Relaxed structures from a DFT study of these cases:
- an O vacancy with added 2 H near the interface of Al2O3 on GaN(0001)
- an O vacancy near the interface of Al2O3 on GaN(0001)

They can include metastable forms and reference structures, such as a clean host or a free molecule. Learned potentials proposed many of the starting structures, and made any amorphous part.

A periodic cell (Al52Ga75H6N75O78, charge +2), relaxed in r2SCAN:
286
Lattice="11.4785 0 0 -0.4415 11.47 0 -0.3313 -0.3754 23.6772" pbc="T T T"
N 2.538 3.993 0.034
N 0.802 10.087 0.038
N 8.761 2.458 0.125
N 7.889 5.497 0.055
N 6.55 0.172 0.235
N 0.345 1.684 0.195
N 10.974 4.773 0.17
N 4.765 6.269 0.188
N 1.702 7.055 0.25
N 6.978 8.557 0.157
N 3.923 9.37 0.209
N 10.068 7.827 0.272
N 9.171 10.892 0.275
Ga 5.17 1.478 0.673
Ga 2.165 2.193 0.697
Ga 7.374 3.738 0.693
Ga 4.317 4.467 0.746
Ga 2.553 10.628 0.749
Ga 10.489 2.993 0.802
Ga 1.257 5.235 0.808
Ga 9.595 6.01 0.826
Ga 6.575 6.753 0.787
Ga 3.494 7.575 0.831
Ga 0.358 8.351 0.832
Ga 5.688 9.829 0.843
Ga 10.977 11.333 0.805
Ga 8.311 0.727 0.854
Ga 8.705 9.082 0.879
N 5.186 1.436 2.66
N 2.114 2.196 2.668
N 10.506 2.962 2.741
N 7.398 3.722 2.682
N 4.306 4.481 2.707
N 1.238 5.252 2.745
N 6.535 6.778 2.741
N 2.543 10.614 2.711
N 10.958 11.365 2.745
N 8.291 0.683 2.778
N 9.619 6.009 2.766
N 3.44 7.553 2.763
N 0.36 8.317 2.766
N 8.731 9.08 2.803
N 5.654 9.846 2.772
Ga 3.432 0.929 3.338
Ga 5.638 3.209 3.33
Ga 6.508 0.177 3.363
Ga 0.359 1.686 3.364
Ga 8.726 2.474 3.376
Ga 2.553 3.965 3.365
Ga 10.95 4.742 3.391
Ga 7.844 5.491 3.368
Ga 4.764 6.262 3.36
Ga 1.677 7.032 3.398
Ga 10.066 7.797 3.397
Ga 6.963 8.559 3.407
Ga 3.872 9.346 3.374
Ga 0.798 10.097 3.401
Ga 9.181 10.873 3.394
N 6.506 0.163 5.312
N 3.415 0.918 5.301
N 0.34 1.676 5.324
N 8.727 2.455 5.332
N 5.631 3.212 5.293
N 2.532 3.965 5.327
N 10.938 4.733 5.346
N 7.842 5.501 5.32
N 4.748 6.27 5.319
N 1.656 7.018 5.347
N 10.059 7.79 5.348
N 3.86 9.329 5.327
N 0.776 10.079 5.347
N 9.174 10.862 5.342
N 6.959 8.569 5.351
Ga 8.275 0.661 5.947
Ga 5.179 1.432 5.931
Ga 7.392 3.724 5.947
Ga 4.303 4.483 5.931
Ga 6.519 6.776 5.949
Ga 2.097 2.183 5.969
Ga 10.496 2.949 5.97
Ga 1.217 5.24 5.993
Ga 9.604 6.005 5.965
Ga 3.418 7.541 5.959
Ga 0.342 8.293 5.993
Ga 8.737 9.072 5.966
Ga 5.625 9.851 5.952
Ga 2.538 10.604 5.956
Ga 10.939 11.363 5.974
N -0.096 -0.125 7.935
N 8.265 0.641 7.902
N 5.162 1.431 7.882
N 2.082 2.173 7.944
N 10.489 2.937 7.94
N 7.384 3.723 7.904
N 4.285 4.49 7.886
N 9.593 5.995 7.921
N 6.517 6.788 7.9
N 3.394 7.534 7.921
N 8.745 9.065 7.919
N 5.61 9.857 7.908
N 2.522 10.591 7.908
N 1.197 5.225 7.976
N 0.341 8.271 7.959
Ga 6.487 0.18 8.54
Ga 3.418 0.889 8.531
Ga 8.701 2.424 8.509
Ga 5.606 3.212 8.489
Ga 7.827 5.51 8.547
Ga 4.747 6.277 8.496
Ga 6.958 8.59 8.498
Ga 3.845 9.322 8.526
Ga 9.166 10.856 8.548
Ga 0.315 1.646 8.578
Ga 2.546 3.955 8.552
Ga 10.888 4.729 8.585
Ga 1.653 7.001 8.618
Ga 10.045 7.766 8.572
Ga 0.777 10.056 8.577
N 8.674 2.414 10.448
N 5.587 3.23 10.433
N 4.753 6.295 10.432
N 6.96 8.639 10.437
N 6.439 0.234 10.505
N 3.4 0.86 10.497
N 2.569 3.92 10.547
N 7.797 5.514 10.523
N 10.036 7.738 10.526
N 3.833 9.316 10.476
N 0.788 10.005 10.544
N 9.176 10.868 10.502
N 0.293 1.618 10.591
N 10.838 4.715 10.581
N 1.654 6.935 10.655
Ga 7.357 3.701 11.001
Ga 5.609 9.894 11.028
Ga 5.099 1.511 11.135
Ga 2.095 2.116 11.061
Ga 10.393 2.901 11.081
Ga 4.346 4.538 11.066
Ga 1.162 5.106 11.146
Ga 6.494 6.847 11.062
Ga 3.453 7.545 11.12
Ga 8.738 9.089 11.055
Ga 8.237 0.642 11.173
Ga 0.303 8.232 11.235
Ga 2.536 10.554 11.161
Ga -0.548 11.242 11.207
Ga 9.52 6.009 11.265
H 8.238 0.548 12.706
O 7.242 3.364 12.832
O 6.607 7.338 12.84
O 1.022 4.304 12.885
O 4.75 4.808 12.928
O 3.876 7.544 12.933
H 0.177 8.175 12.866
O 9.019 9.007 12.907
O 5.381 9.987 12.858
O 1.868 1.727 12.981
O 4.596 2.099 12.956
O 10.241 2.716 13.019
O 9.148 6.169 13.149
O 2.608 10.74 13.082
O -0.253 10.755 13.069
Al 0.425 2.594 13.654
Al 8.161 7.648 13.674
Al 5.621 3.402 13.751
Al 5.361 8.384 13.796
Al 8.617 2.93 13.888
Al 4.099 6.111 13.928
Al 4.214 10.815 13.931
Al 1.616 0.025 13.995
Al 10.392 9.381 14.046
Al 3.196 2.262 14.213
Al 1.253 4.864 14.496
H 1.361 9.028 14.65
O 0.237 1.093 14.841
O 8.521 1.366 14.751
O 6.988 8.661 14.82
Al 9.515 5.784 14.921
O 2.564 5.934 14.855
O 5.403 0.578 14.968
O 4.181 3.531 15.039
O 4.368 9.432 14.994
O 1.477 3.171 15.087
O 8.988 4.096 15.108
O 5.121 6.891 15.078
O 9.666 7.766 15.055
O 2.933 0.774 15.2
O 6.69 3.055 15.202
O -0.214 5.351 15.21
O 0.673 9.471 15.177
O 9.421 10.396 15.24
Al 10.03 0.669 15.347
Al 6.911 1.237 15.591
O 7.575 6.04 15.632
Al 7.9 9.742 15.905
Al 6.519 7.378 16.133
Al 7.497 4.325 16.249
Al 4.374 0.881 16.542
Al 2.498 6.534 16.543
O 7.15 11.157 16.523
Al 0.685 2.112 16.588
O 10.34 1.688 16.731
O 2.67 8.259 16.66
Al 4.13 9.203 16.68
Al 4.335 3.946 16.771
Al 9.553 7.777 16.936
Al -0.167 5.322 17.038
O 9.674 6.022 17.006
Al 0.939 8.794 16.984
O 0.807 6.821 17.06
O 7.929 8.399 17.068
O 6.074 1.496 17.199
O 3.757 2.394 17.402
O 0.384 3.694 17.447
O 5.936 4.553 17.354
O 5.349 8.073 17.37
O 10.701 8.994 17.446
O 3.206 5.218 17.463
O 3.972 10.783 17.46
O 8.56 3.937 17.735
O 1.409 1.166 17.852
Al 9.472 2.493 18.015
Al 7.083 0.415 18.069
O 1.558 9.733 18.451
O 8.488 1.197 18.704
Al 9.041 5.522 18.711
Al 1.529 -0.077 19.081
O 10.852 5.103 19.124
O 9.675 7.322 19.134
Al 5.099 7.693 19.089
Al 3.515 2.36 19.179
Al 5.953 4.683 19.188
Al 10.229 9.289 19.189
Al 0.383 3.511 19.333
O 5.887 10.84 19.256
O -0.629 11.011 19.34
O 10.583 2.272 19.393
O 2.225 3.626 19.442
Al 2.967 5.33 19.422
O 4.688 6.017 19.417
O 3.761 8.817 19.41
O 8.659 10.182 19.355
Al 4.082 10.655 19.374
O 3.361 0.59 19.543
O 1.72 6.642 19.527
Al 9.878 0.523 19.656
O 4.969 3.284 19.712
O 7.569 5.253 19.717
Al 1.977 8.443 19.717
Al -0.163 6.719 19.853
O 6.524 8.135 19.942
Al 7.1 9.743 19.887
O 0.148 8.512 20.116
O 1.598 -0.297 21.115
O 0.521 3.694 21.248
O 3.098 5.138 21.313
O 3.979 10.629 21.313
O 9.365 0.664 21.393
O 6.779 2.072 21.361
O 3.445 2.276 21.458
O 10.745 6.255 21.517
O 2.067 8.651 21.514
Al 5.32 2.96 21.621
O 8.994 3.868 21.571
O 5.846 4.795 21.57
Al 3.152 0.443 21.681
Al 7.629 5.151 21.698
O 8.018 6.935 21.739
O 4.847 7.656 21.739
O 10.02 9.266 21.708
O 7.238 9.799 21.651
Al 2.247 3.644 21.811
Al 0.493 9.608 21.776
Al 8.384 2.141 21.925
Al 6.646 8.096 21.902
Al 10.618 4.499 22.005
Al 4.512 5.91 22.017
Al 3.689 9.017 22.044
Al 9.634 7.523 22.123
Al 8.781 10.502 22.133
H 6.261 -0.236 22.891
H -0.021 1.281 22.851
H 1.385 6.71 22.907
N 3.101 0.516 23.64
N 5.276 2.866 23.648

A periodic cell (Al52Ga75H6N75O78, charge +2), relaxed in r2SCAN:
286
Lattice="11.4785 0 0 -0.4415 11.47 0 -0.3313 -0.3754 23.6772" pbc="T T T"
N 7.866 5.502 0.038
N 0.8 10.091 0.05
N 8.741 2.461 0.107
N 2.525 4.006 0.058
N 10.953 4.787 0.148
N 6.542 0.174 0.234
N 0.336 1.69 0.195
N 4.756 6.266 0.181
N 6.971 8.56 0.157
N 3.913 9.364 0.207
N 1.686 7.061 0.257
N 10.052 7.836 0.297
N 9.165 10.898 0.291
Ga 5.163 1.486 0.67
Ga 2.158 2.2 0.697
Ga 7.356 3.742 0.674
Ga 4.311 4.464 0.743
Ga 10.472 3.004 0.778
Ga 1.233 5.24 0.805
Ga 9.574 6.01 0.814
Ga 6.562 6.755 0.779
Ga 3.483 7.571 0.826
Ga 0.348 8.357 0.841
Ga 5.677 9.831 0.836
Ga 2.55 10.629 0.752
Ga 10.973 11.34 0.81
Ga 8.3 0.735 0.851
Ga 8.69 9.091 0.89
N 5.18 1.438 2.661
N 2.105 2.197 2.67
N 10.493 2.965 2.727
N 7.39 3.724 2.675
N 4.3 4.481 2.708
N 1.223 5.255 2.747
N 6.526 6.782 2.737
N 2.535 10.617 2.715
N 8.281 0.689 2.779
N 9.604 6.012 2.762
N 3.431 7.554 2.762
N 0.348 8.323 2.777
N 8.718 9.086 2.814
N 5.646 9.85 2.77
N 10.949 11.369 2.751
Ga 3.426 0.933 3.334
Ga 5.633 3.209 3.327
Ga 6.5 0.181 3.364
Ga 0.347 1.694 3.355
Ga 8.716 2.479 3.371
Ga 2.544 3.967 3.355
Ga 10.934 4.742 3.381
Ga 7.832 5.491 3.361
Ga 4.757 6.261 3.351
Ga 1.666 7.035 3.392
Ga 10.051 7.798 3.393
Ga 6.95 8.561 3.406
Ga 3.865 9.35 3.366
Ga 0.79 10.104 3.401
Ga 9.169 10.88 3.395
N 6.502 0.167 5.317
N 3.411 0.922 5.3
N 0.331 1.68 5.317
N 8.721 2.455 5.333
N 5.629 3.208 5.294
N 2.527 3.964 5.32
N 10.925 4.732 5.341
N 7.831 5.498 5.319
N 4.745 6.269 5.31
N 1.648 7.023 5.348
N 3.854 9.339 5.32
N 9.162 10.866 5.348
N 10.045 7.792 5.353
N 6.947 8.57 5.354
N 0.768 10.088 5.352
Ga 5.173 1.432 5.939
Ga 4.301 4.479 5.919
Ga 6.512 6.775 5.944
Ga 3.422 7.549 5.932
Ga 8.266 0.666 5.958
Ga 2.089 2.181 5.962
Ga 10.489 2.947 5.969
Ga 7.387 3.72 5.952
Ga 1.208 5.235 5.969
Ga 9.592 6.002 5.955
Ga 0.329 8.302 5.976
Ga 8.721 9.078 5.964
Ga 5.617 9.858 5.952
Ga 2.536 10.613 5.951
Ga 10.926 11.373 5.967
N 11.365 -0.117 7.93
N 8.261 0.645 7.922
N 5.158 1.427 7.893
N 2.071 2.166 7.935
N 10.489 2.93 7.942
N 7.387 3.715 7.913
N 4.291 4.482 7.872
N 9.579 5.991 7.92
N 6.512 6.786 7.898
N 3.409 7.547 7.89
N 8.725 9.069 7.93
N 5.602 9.866 7.909
N 2.52 10.604 7.907
N 1.191 5.222 7.953
N 0.325 8.286 7.96
Ga 8.709 2.426 8.535
Ga 5.608 3.204 8.503
Ga 2.55 3.945 8.523
Ga 4.74 6.27 8.477
Ga 1.673 7.004 8.521
Ga 10.017 7.761 8.534
Ga 6.928 8.59 8.501
Ga 3.841 9.333 8.527
Ga 0.772 10.09 8.539
Ga 6.483 0.181 8.564
Ga 3.412 0.903 8.555
Ga 0.315 1.643 8.598
Ga 10.88 4.72 8.57
Ga 7.811 5.502 8.552
Ga 9.16 10.86 8.561
N 5.596 3.216 10.446
N 4.729 6.287 10.408
N 6.915 8.63 10.443
N 6.447 0.229 10.533
N 3.386 0.881 10.518
N 8.707 2.42 10.482
N 2.569 3.93 10.494
N 7.777 5.512 10.53
N 1.675 6.97 10.548
N 10.02 7.732 10.54
N 3.816 9.331 10.476
N 0.778 10.031 10.534
N 9.174 10.848 10.526
N 0.297 1.583 10.61
N 10.844 4.713 10.566
Ga 0.325 8.234 10.923
Ga 7.361 3.688 11.037
Ga 1.191 5.154 11.008
Ga 8.684 9.077 11.032
Ga 2.088 2.15 11.123
Ga 10.439 2.888 11.129
Ga 4.342 4.524 11.056
Ga 6.452 6.834 11.059
Ga 3.461 7.554 11.099
Ga 5.579 9.905 11.084
Ga 8.242 0.647 11.193
Ga 5.096 1.499 11.185
Ga 2.527 10.579 11.18
Ga 9.501 5.982 11.264
Ga -0.56 11.222 11.263
H 8.32 0.573 12.729
O 1.136 4.834 12.85
O 6.441 7.33 12.843
O 7.296 3.314 12.862
O 4.795 4.766 12.893
O 3.786 7.482 12.925
O 8.831 8.919 12.883
O 5.23 10.01 12.898
O 4.653 1.967 13.005
O 1.831 2.218 12.973
O 10.4 2.914 13.088
O 9.044 6.153 13.132
O -0.3 10.484 13.147
O 2.486 10.767 13.06
H 0.486 7.539 13.211
Al 0.577 3.342 13.728
Al 7.973 7.563 13.675
Al 5.619 3.32 13.75
Al 5.192 8.41 13.823
Al 8.72 2.908 13.889
Al 4.074 6.027 13.922
Al 0.945 6.153 13.976
Al 10.096 9.323 14.034
Al 4.079 10.959 13.995
Al 3.026 2.311 14.338
Al 1.132 11.146 14.276
O 8.649 1.36 14.788
O 2.494 6.082 14.807
O -0.253 5.263 14.915
Al 9.418 5.772 14.903
O 6.882 8.65 14.853
H 1.95 9.107 14.921
O 5.577 0.475 15.03
O 4.161 3.596 14.983
O 9.699 7.753 15.033
O 4.138 9.44 14.998
O 3.14 0.658 15.114
O 8.968 4.076 15.133
O 5.04 6.869 15.108
O 0.419 0.652 15.222
O 1.47 3.001 15.244
O 6.672 3.01 15.223
O 1.167 9.548 15.306
O 9.315 10.338 15.256
Al 10.133 0.582 15.439
O 7.555 6.036 15.536
Al 7.03 1.22 15.628
Al 7.832 9.684 15.972
Al 6.478 7.333 16.137
Al 7.478 4.29 16.238
Al 4.533 0.85 16.528
Al 2.531 6.477 16.529
Al 0.724 2.048 16.638
O 7.215 11.142 16.618
Al 4.36 3.943 16.721
Al -0.104 5.229 16.716
Al 4.129 9.202 16.717
O 10.383 1.648 16.794
O 0.795 6.754 16.84
O 9.742 5.931 16.903
O 2.745 8.159 16.923
Al 9.622 7.708 17.002
O 7.963 8.294 17.049
Al 1.039 8.82 17.019
O 6.157 1.512 17.234
O 3.81 2.355 17.27
O 5.942 4.587 17.324
O 3.217 5.162 17.438
O 5.391 8.11 17.381
O 10.777 8.997 17.381
O 0.255 3.699 17.465
O 4.027 10.785 17.499
O 8.538 3.909 17.723
Al 9.515 2.509 18.034
Al 7.123 0.429 18.135
O 1.55 1.383 18.101
O 1.584 9.786 18.49
O 8.519 1.223 18.747
Al 9.061 5.442 18.68
Al 3.32 2.319 18.98
O 9.714 7.298 18.964
Al 5.102 7.704 19.095
Al 10.293 9.344 19.111
Al 1.573 -0.043 19.181
Al 5.909 4.668 19.183
O 10.739 5.04 19.32
O 8.702 10.162 19.339
O 5.927 10.84 19.307
O -0.602 11.058 19.282
O 10.589 2.27 19.44
Al 0.346 3.539 19.357
O 2.173 3.668 19.41
Al 2.96 5.318 19.404
O 4.666 6.034 19.392
O 1.687 6.645 19.449
Al 4.122 10.667 19.423
O 3.781 8.832 19.467
O 3.409 0.598 19.601
O 4.831 3.292 19.638
Al 9.903 0.548 19.676
O 7.551 5.245 19.684
Al 1.982 8.44 19.711
Al -0.191 6.702 19.831
O 6.534 8.126 19.948
Al 7.146 9.721 19.888
O 0.128 8.515 20.082
O 1.597 -0.291 21.13
O 6.748 2.098 21.315
O 0.525 3.688 21.285
O 3.069 5.158 21.306
O 9.358 0.66 21.402
O 3.986 10.633 21.356
O 3.421 2.293 21.536
O 5.819 4.785 21.516
O 10.759 6.312 21.538
O 2.05 8.639 21.509
Al 5.255 2.949 21.551
O 8.973 3.873 21.568
Al 3.165 0.466 21.696
Al 7.612 5.148 21.657
O 8.03 6.934 21.727
O 4.85 7.65 21.744
O 10.042 9.278 21.741
O 7.271 9.781 21.652
Al 2.238 3.656 21.836
Al 0.487 9.602 21.789
Al 8.353 2.148 21.902
Al 6.649 8.09 21.901
Al 10.605 4.526 21.965
Al 4.499 5.906 22.006
Al 3.681 9.007 22.037
Al 9.632 7.541 22.152
Al 8.792 10.505 22.151
H 6.247 -0.236 22.89
H -0.025 1.288 22.851
H 1.359 6.715 22.914
N 5.267 2.867 23.638
N 3.091 0.515 23.656

A periodic cell (Al52Ga75H6N75O78, charge +2), relaxed in r2SCAN:
286
Lattice="11.4785 0 0 -0.4415 11.47 0 -0.3313 -0.3754 23.6772" pbc="T T T"
N 7.851 5.501 0.038
N 0.791 10.084 0.036
N 8.728 2.459 0.111
N 2.521 4.004 0.075
N 10.941 4.789 0.136
N 6.531 0.171 0.233
N 0.329 1.688 0.19
N 4.744 6.268 0.177
N 6.952 8.557 0.153
N 3.894 9.358 0.205
N 1.675 7.059 0.256
N 10.033 7.837 0.3
N 9.151 10.893 0.294
Ga 5.152 1.484 0.67
Ga 2.151 2.195 0.698
Ga 7.345 3.741 0.676
Ga 4.306 4.465 0.749
Ga 10.464 3.007 0.769
Ga 1.218 5.239 0.803
Ga 9.563 6.007 0.81
Ga 6.55 6.753 0.779
Ga 3.47 7.565 0.83
Ga 0.334 8.354 0.837
Ga 5.662 9.83 0.834
Ga 2.536 10.627 0.751
Ga 10.964 11.338 0.8
Ga 8.29 0.734 0.853
Ga 8.673 9.089 0.891
N 5.177 1.441 2.662
N 2.105 2.199 2.669
N 10.492 2.968 2.72
N 7.386 3.728 2.676
N 4.302 4.486 2.712
N 1.22 5.259 2.746
N 6.523 6.786 2.737
N 2.533 10.621 2.712
N 10.947 11.373 2.741
N 8.278 0.692 2.78
N 9.6 6.013 2.758
N 3.428 7.557 2.764
N 0.345 8.328 2.773
N 8.712 9.091 2.812
N 5.64 9.853 2.768
Ga 3.425 0.935 3.337
Ga 5.633 3.212 3.331
Ga 6.498 0.184 3.366
Ga 0.346 1.697 3.35
Ga 8.717 2.484 3.367
Ga 2.544 3.971 3.352
Ga 10.93 4.745 3.377
Ga 7.829 5.495 3.361
Ga 4.757 6.267 3.355
Ga 1.663 7.039 3.391
Ga 10.046 7.801 3.384
Ga 6.946 8.566 3.406
Ga 3.861 9.354 3.367
Ga 0.788 10.111 3.398
Ga 9.17 10.884 3.391
N 6.508 0.174 5.321
N 3.418 0.93 5.302
N 0.339 1.69 5.312
N 8.729 2.464 5.328
N 5.637 3.216 5.299
N 2.538 3.972 5.316
N 10.927 4.739 5.335
N 7.835 5.507 5.319
N 4.754 6.28 5.314
N 1.654 7.034 5.346
N 10.047 7.8 5.339
N 3.858 9.349 5.322
N 0.776 10.104 5.347
N 9.174 10.876 5.343
N 6.955 8.579 5.353
Ga 5.178 1.441 5.943
Ga 4.31 4.491 5.92
Ga 6.523 6.787 5.949
Ga 3.43 7.558 5.932
Ga 5.624 9.861 5.95
Ga 11.378 -0.083 5.974
Ga 8.279 0.676 5.951
Ga 2.095 2.191 5.961
Ga 10.497 2.952 5.967
Ga 7.398 3.728 5.952
Ga 1.212 5.239 5.956
Ga 9.598 6.013 5.951
Ga 0.328 8.318 5.959
Ga 8.732 9.089 5.96
Ga 2.541 10.624 5.959
N -0.089 -0.092 7.938
N 8.285 0.66 7.911
N 5.168 1.439 7.902
N 2.088 2.186 7.932
N 10.506 2.935 7.937
N 7.407 3.728 7.916
N 4.313 4.503 7.878
N 1.201 5.226 7.931
N 9.591 6.008 7.914
N 6.534 6.806 7.908
N 3.425 7.56 7.894
N 0.325 8.313 7.926
N 8.747 9.088 7.921
N 5.617 9.866 7.908
N 2.534 10.62 7.922
Ga 6.51 0.184 8.53
Ga 8.731 2.436 8.541
Ga 5.629 3.22 8.498
Ga 2.567 3.962 8.517
Ga 4.767 6.289 8.482
Ga 1.658 7.025 8.469
Ga 10.036 7.778 8.539
Ga 6.966 8.613 8.508
Ga 3.854 9.349 8.527
Ga 3.413 0.926 8.571
Ga 0.341 1.666 8.621
Ga 10.887 4.728 8.551
Ga 7.83 5.516 8.556
Ga 0.78 10.097 8.552
Ga 9.184 10.875 8.562
N 5.622 3.232 10.446
N 4.782 6.319 10.439
N 1.652 6.992 10.441
N 6.492 0.217 10.484
N 3.393 0.922 10.547
N 8.737 2.435 10.489
N 2.602 3.968 10.488
N 10.853 4.722 10.536
N 7.798 5.528 10.54
N 10.042 7.745 10.532
N 6.98 8.673 10.457
N 3.832 9.338 10.502
N 0.79 10.044 10.541
N 9.212 10.879 10.52
N 0.346 1.628 10.638
Ga 1.194 5.179 10.934
Ga 7.39 3.701 11.05
Ga 3.421 7.535 10.988
Ga 0.336 8.25 10.989
Ga 5.165 1.481 11.093
Ga 4.373 4.545 11.055
Ga 6.518 6.886 11.067
Ga 8.764 9.117 11.091
Ga 5.61 9.916 11.068
Ga 8.274 0.655 11.181
Ga 2.111 2.221 11.221
Ga 10.473 2.915 11.157
Ga 2.525 10.606 11.184
Ga 9.534 5.997 11.261
Ga -0.531 11.275 11.282
H 8.297 0.556 12.717
O 1.131 5.128 12.791
O 3.264 7.153 12.842
O 6.555 7.504 12.843
O 7.314 3.291 12.866
O 4.872 4.711 12.909
H 0.567 7.821 12.929
O 9.085 8.965 12.937
O 5.216 10.088 12.902
O 4.926 1.666 12.984
O 1.879 2.562 13.052
O 10.419 3.049 13.089
O 9.052 6.16 13.118
O -0.303 10.686 13.105
O 2.505 10.841 13.075
Al 1.633 6.628 13.498
Al 5.648 3.21 13.746
Al 8.165 7.659 13.699
Al 4.564 -0.043 13.798
Al 8.754 2.915 13.871
Al 0.485 3.779 13.862
Al 4.165 5.979 13.947
Al 5.492 8.612 13.888
Al 10.393 9.355 14.193
Al 1.09 11.081 14.276
Al 2.784 2.451 14.577
H 3.275 9.052 14.685
O 8.687 1.366 14.772
O -0.275 5.143 14.876
Al 9.457 5.737 14.875
O 2.582 6.025 14.873
O 5.107 7.071 14.924
O 6.983 8.776 14.901
O 4.142 3.588 14.978
O 4.088 9.479 14.998
O 5.658 0.368 15.121
O 3.21 0.774 15.099
O 8.898 4.076 15.13
O 9.641 7.699 15.072
O 0.659 9.47 15.132
O 0.493 0.719 15.261
O 6.637 2.967 15.25
O 9.399 10.357 15.293
Al 10.187 0.601 15.414
O 1.357 3.138 15.385
O 7.494 6.024 15.599
Al 7.087 1.208 15.671
Al 6.514 7.385 16.142
Al 7.959 9.732 16.066
Al 7.451 4.284 16.253
Al 4.571 0.862 16.536
Al -0.128 5.162 16.641
Al 2.415 6.463 16.559
Al 0.658 2.052 16.7
Al 4.34 3.949 16.737
O 2.618 8.202 16.733
O 7.307 11.185 16.689
O 10.356 1.594 16.834
Al 0.892 8.862 16.842
Al 4.041 9.194 16.82
O 9.722 5.86 16.918
O 0.712 6.7 16.874
Al 9.574 7.622 17.053
O 7.933 8.293 17.097
O 6.165 1.511 17.27
O 3.798 2.359 17.267
O 5.908 4.572 17.339
O 5.319 8.059 17.345
O 3.198 5.18 17.447
O 10.676 8.956 17.4
O 0.115 3.675 17.543
O 4.006 10.802 17.502
O 8.499 3.87 17.743
O 1.549 1.398 18.124
Al 9.541 2.519 18.068
Al 7.143 0.46 18.187
O 1.514 9.78 18.388
Al 9.04 5.39 18.701
O 8.513 1.262 18.822
Al 3.276 2.309 18.974
O 9.669 7.232 18.978
Al 5.079 7.681 19.091
Al 10.27 9.355 19.106
Al 1.554 -0.061 19.159
Al 5.884 4.646 19.194
O 3.738 8.834 19.337
O 8.682 10.164 19.348
O 5.916 10.836 19.308
O -0.621 11.057 19.275
Al 0.319 3.535 19.413
O 2.143 3.673 19.4
O 10.676 4.994 19.447
Al 2.931 5.314 19.413
O 4.643 6.02 19.407
O 1.662 6.64 19.431
Al 4.117 10.674 19.427
O 10.601 2.24 19.491
O 3.394 0.587 19.601
O 4.8 3.276 19.646
Al 1.926 8.447 19.638
Al 9.897 0.55 19.706
O 7.519 5.222 19.698
Al -0.225 6.686 19.831
O 6.506 8.124 19.931
Al 7.129 9.714 19.889
O 0.095 8.51 20.058
O 1.584 -0.311 21.11
O 6.725 2.081 21.324
O 0.524 3.673 21.319
O 3.044 5.152 21.313
O 3.969 10.602 21.335
O 9.344 0.649 21.427
O 3.398 2.282 21.541
O 5.795 4.773 21.523
O 2.039 8.634 21.451
Al 5.234 2.937 21.556
O 8.95 3.866 21.578
O 10.767 6.337 21.564
Al 3.147 0.453 21.684
Al 7.59 5.139 21.659
O 8.01 6.929 21.723
O 4.821 7.649 21.718
O 10.027 9.273 21.737
O 7.253 9.768 21.651
Al 0.473 9.586 21.773
Al 8.335 2.142 21.904
Al 2.229 3.648 21.863
Al 10.588 4.537 21.942
Al 6.628 8.082 21.901
Al 4.477 5.9 22.001
Al 3.647 8.992 22.042
Al 9.612 7.54 22.156
Al 8.774 10.494 22.157
H -0.03 1.291 22.846
H 6.24 -0.236 22.889
H 1.345 6.708 22.913
N 3.083 0.507 23.648
N 5.254 2.865 23.642
